Computed values

- BaCuP (P-6m2), at 300 K: r2SCAN lattice thermal conductivity 4.3 W/(m K), isotopically pure lattice thermal conductivity 4.4 W/(m K), lattice thermal conductivity in 100 nm grains 2.9 W/(m K), lattice thermal diffusivity 2.5 mm²/s, isochoric heat capacity 1.70 MJ/(m³ K), heat capacity weighted anharmonic linewidth percent of frequency 2.7